First-principles data

silylation channel of the gas-phase WOCl₄ + SiH₄ reaction leading to WO(SiH₃)Cl₃ + HCl by transition-state theory with Eckart tunneling on ωB97M-V//ωB97X-D3(BJ) (ωB97X-V for some structures) (remark: not checked against measurements) → log10 rate constant (cm3 molecule-1 s-1, 100 °C, high-P limit) -32.0, log10 rate constant (cm3 molecule-1 s-1, 200 °C, high-P limit) -28.0, log10 rate constant (cm3 molecule-1 s-1, 300 °C, high-P limit) -25.2, log10 rate constant (cm3 molecule-1 s-1, 400 °C, high-P limit) -23.3